geikielite (MgTiO3) (R-3, #148), iridium at the magnesium position (IrMg), 1 in 8 by HLE16 => net spin moment of the cell 1 μB, largest spin moment on one atom 0.270 μB
Ca2CuO3 (Immm, #71), tellurium at the copper position (TeCu), 1 in 5 by HSE06 => density of states within about 0.4 eV of the Fermi level 0.079 states/eV per atom
BaPt2P2 (I4/mmm), neutral P-on-Pt antisite, 25-atom cell by r2SCAN => density of states within about 0.4 eV of the Fermi level 0.336 states/eV per atom
In4Ga2P5As (Cm, #8), sulfur at the phosphorus position (SP) (site 2 of 5), 1 in 15 by GAM (remark: doubtful) => substitution energy 0.2 eV
MgCd2Zn2O5 (Cm, #8), neutral cadmium antisite on the zinc site (CdZn), 30-atom cell by r2SCAN => mean outward shift of the defect site's first shell of neighbours 0.190 Å, largest shift of a host atom 0.221 Å
Sc6Ge2PTe3 (C2/m, #12), neutral vacant tellurium site (VTe) (site 1 of 2), 36-atom cell by r2SCAN => density of states within about 0.4 eV of the Fermi level 0.348 states/eV per atom
TiNbPdZn (P4mm, #99) by r2SCAN => volume 16 Å³ per atom
K2PtI3Br (Amm2, #38) by PBEsol => transverse speed of sound in a polycrystal 1.118 km/s, elastic Debye temperature 109.5 K
SrPt2As2 (P21/c, #14) by HSEsol => calculated band gap 0.0 eV [lab value: SrPt2As2 (incommensurate orthorhombic variant of CaBe2Ge2 type): band gap = 0 eV (a metal, no gap)]
CuBC4N4 (P-43m), Se substituting for N, 25% Se by r2SCAN => lattice constant a 5.745 Å
Pd4Ag5Sn3 (P3m1), Bi substituting for Sn (next to 6 Ag and 6 Sn), 1 in 12 by r²SCAN+rVV10 => density of states within about 0.4 eV of the Fermi level 0.329 states/eV per atom
Sc4Ni5Zn (P4/mmm, #123), neutral carbon interstitial (C_i), 40-atom cell by SG4 (remark: doubtful: the cells may differ in a second way, such as a distortion that only some of them made, so their differences needn't come from the stated change) => density of states within about 0.4 eV of the Fermi level 0.597 states/eV per atom
K2ScRuO6 (Fm-3m, #225), neutral scandium antisite on the ruthenium site (ScRu), 40-atom cell, from the pure elements by HSE06 (remark: doubtful: it includes the strain energy of another functional's geometry) => formation energy -0.7 eV
Ti4Fe3RuAl8 (P-43m, #215) by SCAN (remark: doubtful: it includes the strain energy of another functional's geometry) => formation energy -0.4 eV per atom
Mg2Rh (I4/mcm), Li substituting for Mg, 1 in 16 by r²SCAN+SOC => density of states within about 0.4 eV of the Fermi level 0.422 states/eV per atom
Nb5Te4 (I4/m, #87) by r2SCAN => density of states within about 0.4 eV of the Fermi level 0.601 states/eV per atom
(11-20)-oriented CuCrS2 surface (R3m, #160), 5.2 Å film by PBEsol => net magnetic moment 0.8 μB per atom
SrB2PbS6 (P-1) by CAM-B3LYP => calculated band gap 3.8 eV
alpha-Ga2O3 by HISS => calculated smallest direct gap 6.073 eV [lab value: smallest direct gap = 5.3 eV (α (corundum))]
Hg3ZrSe2Cl6 (P21/c, #14), neutral vacant mercury site (VHg) (site 1 of 2), 24-atom cell by r²SCAN50 => calculated gap between filled and empty levels 4.846 eV, net spin moment of the cell 2 μB, largest spin moment on one atom 0.669 μB
In3Ga2Al3As8 (P222), Cd substituting for In (site 2 of 3), 1 in 6 by PBEsol => substitution energy 0.7 eV
LiZnCl3, neutral Cl vacancy (2-fold site) in a sheet, 40-atom cell by HSE06 (remark: doubtful) => ionization potential 6.4 eV
In3Se2S2 (R3m), N substituting for S (site 1 of 2), 1 in 8 by SG4 (remark: doubtful: it includes the strain energy of another functional's geometry) => substitution energy 1.3 eV
SrPdGa2Si (C2, #5) by r2SCAN => lattice constant a 6.018 Å, lattice constant b 10.70 Å, lattice constant c 4.210 Å, density 6.199 g/cm³, mean distance to the nearest neighbour 2.662 Å, mean distance from Sr to its 16 nearest neighbours 3.341 Å
WMo3Se6Te2 (Imm2, #44), neutral tungsten antisite on the tellurium site (WTe), 24-atom cell, from the pure elements by r²SCAN+rVV10 => formation energy 5.0 eV
Cd2GeAs4 (Pnma, #62), antimony at the germanium position (SbGe), 1 in 4 by LDA (remark: doubtful: it includes the strain energy of another functional's geometry) => substitution energy 0.7 eV
CsCeS2 (R-3m, #166) by PBEsol => largest spin moment on one atom 0.902 μB
Sc3InAl2N6 (Pmmm, #47), neutral scandium antisite on the indium site (ScIn), 48-atom cell by HSE06 => calculated widest gap near the Fermi level 1.849 eV, calculated gap between filled and empty levels 1.849 eV
delafossite PdCoO2 (R-3m) by PBEsol+U => density of states within about 0.4 eV of the Fermi level 0.205 states/eV per atom
In8N3As5 (I-4m2, #119), selenium at the arsenic position (SeAs) (site 1 of 2), 1 in 10 by r2SCAN => density of states within about 0.4 eV of the Fermi level 0.095 states/eV per atom
In2CoNiSb2 (R3m), (11-20) surface, 6.5 Å film by r2SCAN => mean distance to the nearest neighbour 2.606 Å, distance between the film's outermost nuclei 4.562 Å, shortest distance between two atoms 2.530 Å
Ti5Rh3 (P4/mmm, #123), hafnium at the titanium position (HfTi) (site 1 of 3), 1 in 20 by HSE06 => substitution energy 0.2 eV